First-principles data

At the DFT-r2SCAN level, the lithium gadolinium antimonide Li3GdSb2 (#164) (absolute temperature 300 K) shows an a-axis lattice thermal conductivity of a single 100 nm grain of 3.5 W/m·K, a lattice contribution to the thermal conductivity along b within one grain of size 100 nm of 3.5 W/m·K and a lattice thermal conductivity along the c axis within a single 100 nm grain of 2.5 W/m·K.